Simulation summary

the gas-phase protolysis WH3Cl2 + H2 → WH4Cl + HCl / collision-limit rate theory on PW6B95-D3(BJ)//ωB97X-D3(BJ) (remark: the same calculation in ωB97M-V missed its lab check on rates; no saddle was found, and the real rate may be far lower; a second search found a slower path, over a saddle; strong spin-orbit coupling is left out) / log10 rate constant (upper bound, cm3 molecule-1 s-1, 100 °C, high-P limit): -28.3 / log10 rate constant (upper bound, cm3 molecule-1 s-1, 200 °C, high-P limit): -23.9 / log10 rate constant (upper bound, cm3 molecule-1 s-1, 300 °C, high-P limit): -21.1 / log10 rate constant (upper bound, cm3 molecule-1 s-1, 400 °C, high-P limit): -19.1
the gas-phase protolysis GaF3 + H2O2 → Ga(OOH)F2 + HF / collision-limit rate theory on r2SCAN-D4//ωB97X-D3(BJ) (remark: the same calculation in ωB97M-V missed its lab check on rates; no saddle was found, and the real rate may be far lower) / log10 rate constant (upper bound, cm3 molecule-1 s-1, 100 °C, high-P limit): -12.6 / log10 rate constant (upper bound, cm3 molecule-1 s-1, 200 °C, high-P limit): -11.9 / log10 rate constant (upper bound, cm3 molecule-1 s-1, 300 °C, high-P limit): -11.5 / log10 rate constant (upper bound, cm3 molecule-1 s-1, 400 °C, high-P limit): -11.1
gas-phase reaction Ti(CH₃)Cl₃ + HCOOH → Ti(HCOO)(CH₃)Cl₂ + HCl / collision-limit rate theory on PW6B95-D3(BJ)//ωB97X-D3(BJ) (remark: the same calculation in ωB97M-V missed its lab check on rates; no saddle was found, and the real rate may be far lower; a second search found a slower path, over a saddle) / log10 rate constant (upper bound, cm3 molecule-1 s-1, 100 °C, high-P limit): -12.8 / log10 rate constant (upper bound, cm3 molecule-1 s-1, 200 °C, high-P limit): -12.2 / log10 rate constant (upper bound, cm3 molecule-1 s-1, 300 °C, high-P limit): -11.8 / log10 rate constant (upper bound, cm3 molecule-1 s-1, 400 °C, high-P limit): -11.5
metathesis reaction TaHI₄ + BH₃ → TaH₂I₃ + BH₂I in the gas phase / collision-limit rate theory on ωB97M-V//ωB97X-D3(BJ) (remark: not checked against measurements; no saddle was found, and the real rate may be far lower; the pair may be trapped as a complex) / log10 rate constant (upper bound, cm3 molecule-1 s-1, 100 °C, high-P limit): -16.1 / log10 rate constant (upper bound, cm3 molecule-1 s-1, 200 °C, high-P limit): -14.3 / log10 rate constant (upper bound, cm3 molecule-1 s-1, 300 °C, high-P limit): -13.2 / log10 rate constant (upper bound, cm3 molecule-1 s-1, 400 °C, high-P limit): -12.3
gas-phase ligand exchange YCp3 + Al(CH3)3 → Y(CH3)Cp2 + Al(CH3)2Cp / collision-limit rate theory on ωB97M-V//ωB97X-D3(BJ) (remark: not checked against measurements; no saddle was found, and the real rate may be far lower) / log10 rate constant (upper bound, cm3 molecule-1 s-1, 100 °C, high-P limit): -23.8 / log10 rate constant (upper bound, cm3 molecule-1 s-1, 200 °C, high-P limit): -20.2 / log10 rate constant (upper bound, cm3 molecule-1 s-1, 300 °C, high-P limit): -17.8 / log10 rate constant (upper bound, cm3 molecule-1 s-1, 400 °C, high-P limit): -16.2
metathesis reaction Ta(CH₃)₄Cl + Al(CH₃)₃ → Ta(CH₃)₅ + Al(CH₃)₂Cl in the gas phase / collision-limit rate theory on CCSD(T)//ωB97X-D3(BJ) (remark: not checked against measurements; no saddle was found, and the real rate may be far lower) / log10 rate constant (upper bound, cm3 molecule-1 s-1, 100 °C, high-P limit): -11.6 / log10 rate constant (upper bound, cm3 molecule-1 s-1, 200 °C, high-P limit): -11.0 / log10 rate constant (upper bound, cm3 molecule-1 s-1, 300 °C, high-P limit): -10.7 / log10 rate constant (upper bound, cm3 molecule-1 s-1, 400 °C, high-P limit): -10.4
vapor-phase SiHCl insertion into a bond of HfCl₄ producing Hf(SiHCl₂)Cl₃ / collision theory for hard spheres 5 Å across (remark: not checked against measurements; no saddle was found, and the real rate may be far lower; may be far slower at low pressure) / log10 rate constant (upper bound, cm3 molecule-1 s-1, 100 °C, high-P limit): -9.5 / log10 rate constant (upper bound, cm3 molecule-1 s-1, 200 °C, high-P limit): -9.5 / log10 rate constant (upper bound, cm3 molecule-1 s-1, 300 °C, high-P limit): -9.4 / log10 rate constant (upper bound, cm3 molecule-1 s-1, 400 °C, high-P limit): -9.4